B20 PtAl (P2₁3) (r2SCAN-relaxed structure) was studied in r2SCAN + Boltzmann transport with a constant mean free path (remark: this method missed its lab check), where its apparent carrier conc. n_Hall at 295 K (from magnitude of avg. RH) equals 0.414 ×10²² cm⁻³ and its Hall mobility at 295 K normalized to a 1 nm mean free path equals 4.04 cm² V⁻¹ s⁻¹.

Within HSE06 (relaxed in HSE06), the fluorine-on-oxygen substitutional defect in amorphous indium-gallium-zinc oxide (In:Ga:Zn molar ratio of 1:3:6) (O site with Ga–O = 1.83 Å, Zn–O = 2.04 Å and In–O = 2.13 Å before defect formation) (remark: a learned potential made the glass; not checked against measurements; one site in one model) is found to have a V_O filling energy per ½F₂ (charge 0 vacant, +1 occupied, εF at the CBM, negative if energy is released) of -4.36 eV and a V_O filling energy per ½F₂ (charge +2 vacant, +1 occupied, εF at the CBM, negative if energy is released) of -4.37 eV.

An O atom (bonded to 1 In, 1 Ga and 1 Zn; 2.45 Å from the defect) at interstitial H (charge -1; as H on metal; nearest metals Zn at 1.6 Å, In at 2.1 Å, Ga at 2.4 Å, Ga at 3.1 Å and Ga at 3.2 Å) in amorphous In-Ga-Zn oxide (In:Ga:Zn = 1:3:2) was studied in r2SCAN meta-GGA (remark: such values missed their lab check; a learned potential made the glass; usually not the lowest form at this charge; includes a lasting rearrangement of the glass), where its electric quadrupole coupling constant C_Q of the O-17 nucleus equals 5.78 MHz and its asymmetry ηQ of the quadrupole coupling tensor equals 0.16.

Within r2SCAN meta-GGA, Ge-doped InAs (F-43m, 6.25% of In sites substituted, 1.1×10²¹ cm⁻³) (periodic doping, neutral charge state, lattice vectors held at pristine r2SCAN+rVV10 values, SOC off) (remark: not checked against measurements) is found to have an εF − εc for rigid undoped-host bands at matched electron concentration of 1.450 eV and a rigid-band density of states at the Fermi level of the undoped host at the same electron concentration of 5.3e+21 per eV per cm³.

the reaction Mo((CH3)3CN)(NH3)* → Mo((CH3)3CN)* + NH3* on Mo/N-terminated β-Mo2N(001) was studied in harmonic transition-state theory on RPBE//rev-vdW-DF2 (remark: the program warned about an electronic state), where its log10 kb (s⁻¹ per site, unit coverages) at 300 °C equals 6.0.

Within r2SCAN+rVV10, 1,2,4-triazole adsorbed on amorphous SiO2 with 2.1 OSiMe3 and 2.1 OH per nm² (coverage 0.69 per nm², intact) (remark: distant slab atoms move, so it may depend on the cell's size; one small patch, and a learned potential made the glass; the surface is metastable, as it has a lower form) is found to have a surface deformation energy of 0.27 eV, a molecular deformation energy on adsorption of 0.02 eV, an interaction energy of the strained adsorbate and surface in the distortion/interaction analysis of -1.10 eV and a nonlocal vdW term of the adsorption energy of -0.25 eV.

Co(PF₃)* → Co* + PF₃* on the Al/Co-terminated (110) surface of CoAl was studied in optB88-vdW//rev-vdW-DF2 (remark: the same calculation in rev-vdW-DF2 missed its lab check; the saddle has no imaginary mode on a rigid slab; an earlier saddle may be higher; the saddle is mainly another motion than the bond's breaking; the top lies below the separated reactants or products), where its activation energy (Ea) relative to the adsorbed reactant state equals -0.04 eV.

Within BEEF-vdW on rev-vdW-DF2 geometries, an ordered monolayer of the silanetriol C2H8O3Si (O-H* + R-Si(OH)3 → O-Si(OH)2R* + H2O, R = ethyl) on hydroxylated α-Al₂O₃(0001) slab with 15.3 bridging OH per nm² of surface (coverage 3.41 molecules nm⁻², 2 per surface cell) (remark: not checked against measurements; the silanes aren't cross-linked) is found to have a SAM formation energy per molecule vs the unfunctionalized surface and gas-phase precursor (negative if exothermic) of -0.21 eV.

Within PBEsol ΔSCF on r2SCAN+rVV10 geometries, an F atom (bonded to C; F-C 1.35 Å; one of 2 alike) of intact adsorbed hexafluorobutadiene on clean Ru(0001) (adsorbate coverage of 0.99 per nm²) (remark: not checked against measurements) is found to have a core-level shift (CLS) of F 1s, after addition of the surface's pre-adsorption work function, with respect to F bonded to C and 1.31 Å from its heavy neighbour in the free C₄F₆ molecule of -3.61 eV.

Within r2SCAN+rVV10, polar o-ZrO₂ (Pca2_1) with a cation sublattice that is 12.5% Ta and 3.12% vacant, the vacancies compensating the Ta (fully relaxed Zr₂₇Ta₄O₆₄ supercell, one special quasi-random structure) is found to have an effective coordination number of Ta of 6.6, a mean Ta bond length of 2.039 Å, an effective coordination number of Zr of 6.7, a mean Zr bond length of 2.141 Å, an effective coordination number of O of 3.3 and a mean O bond length of 2.123 Å.

The reaction [C2H3O2]* + MoO2Cl2 → Cl* + [C2H3O2]MoO2Cl* at a full inhibitor layer of acetic acid (bound by AcOH + OH* → C2H3O2* + H2O; 5.7 per nm²), less one molecule per cell, on wz-CoO(0001) with 5.7 bridging OH nm⁻², as a model of the native oxide on cobalt (supercell area 1.40 nm², p_gas = 10 Pa) was studied in transition-state theory on optB88-vdW//r2SCAN+rVV10 (remark: not checked against measurements; from a constrained structure, not a true saddle; the product can fall back, so it assumes a further step that takes 1 s; this method nearly closes the oxide's gap; with estimated vibrations), where its lg(r_net / s⁻¹) per site, competing pathways excluded, T = 250 °C equals -10.8, its lg(r_net / s⁻¹) per site, competing pathways excluded, T = 400 °C equals -8.5 and its lg(r_net / s⁻¹) per site, competing pathways excluded, T = 550 °C equals -8.6.

Si_i at the 90° Si-core Shockley partial in the basal plane of silicon carbide (P6₃mc) (4H polytype, Burgers vector 1/3⟨1-100⟩, line along ⟨11-20⟩, glide plane (0001), core structure: glide set, with the double-period reconstruction, one defect per 12.3 Å of line) was studied in r2SCAN meta-GGA (remark: this method missed its lab check in Si), where its dislocation binding energy with the Fermi level at the middle of the band gap, positive if attractive, defect charge +2 in the bulk and +1 at the dislocation core equals 4.29 eV, its segregation energy to the dislocation for charge state +2, sign chosen so that positive means attraction equals 3.92 eV, its segregation energy to the dislocation for charge state +1, sign chosen so that positive means attraction equals 5.10 eV and its segregation energy to the dislocation for charge state 0, sign chosen so that positive means attraction equals 4.96 eV.

Within HSE06 hybrid DFT, V_N near the SiO₂/Si₃N₄ interface (z = 6.2 Å into a-Si₃N₄ (z = 0 at interface 2), bonding neighbors: 3 Si) (remark: one site in one model; a metastable level; the glass itself may hold the carrier; includes a wider rearrangement of the stack; not converged with the cell's size; this method missed its lab check) is found to have an ε(+3/+2) − E_VBM, a-Si₃N₄ of 0.69 eV, an energy from the +3/+2 transition level up to the amorphous Si₃N₄ CBM of 3.76 eV, an ε(+3/+2) − E_VBM, a-SiO₂ of 3.03 eV and an energy from the +3/+2 transition level up to the amorphous SiO₂ CBM of 4.44 eV.

Within binary-encounter-Bethe (BEB) theory on Hartree-Fock orbitals with an ωB97M-V threshold, gaseous RhH(CO)4 (name: tetracarbonylhydridorhodium) (remark: not checked against measurements; Hartree-Fock's electronic state may differ from DFT's) is found to have a 70 eV total electron ionisation (EI) cross-section of 15.0 Å², a 100 eV total electron ionisation (EI) cross-section of 15.4 Å², a 200 eV total electron ionisation (EI) cross-section of 13.2 Å², a 500 eV total electron ionisation (EI) cross-section of 8.31 Å² and a 1000 eV total electron ionisation (EI) cross-section of 5.18 Å².

a free-standing Hf₀.₅Zr₀.₅O₂ slab (parent phase: tetragonal P42/nmc, orientation: (110), cation layers: 6) (indexed on a 3.6 × 3.6 × 5.2 Å cell, Hf and Zr in alternate planes, at +1.5% biaxial strain, bare, held to its symmetry) was studied in r2SCAN+rVV10 (remark: this method missed its lab check; keeps its phase only while its symmetry is held), where its relative change in interlayer spacing from the bulk value for cation layers 1 and 2 (layer 1 at the surface, mean of the two faces) equals 2.1 %, its relative change in interlayer spacing from the bulk value for cation layers 2 and 3 (layer 1 at the surface, mean of the two faces) equals 1.1 % and its relative change in interlayer spacing from the bulk value for cation layers 3 and 4 (layer 1 at the surface, mean of the two faces) equals 0.6 %.

O_i in a-In-Zn-O (In:Zn = 1:1) (average over sites, Fermi energy at the conduction band bottom, with respect to ½O₂) was studied in r2SCAN meta-GGA (remark: a learned potential made the glass; not checked against measurements, and a related check on crystals missed), where its formation energy in charge state 0 equals 0.67 eV and its formation energy in charge state -2 equals -0.20 eV.